First-principles data

The band of the umbrella of CH3 bonded to N (2 modes per cell) at the reacting site after the step SiMe3(NMe2) → SiMe3* + NMe2* on bare Ge(100), with buckled dimers (p(2×2)) (1.3 nm² cell) was studied in r²SCAN+rVV10 (remark: the product may have lower forms), where its weight of the assigned motion in the band equals 75 %.